DFT results

CoNi3Si4 in Pm, dilute Pt solute by r²SCAN => E_sol(Pt_Ni) -1.06 eV, enthalpy of solution of Pt substituting for Ni at the solubility limit 0.03 eV, Pt_Ni defect relaxation volume ΔV_rel 6.5 Å3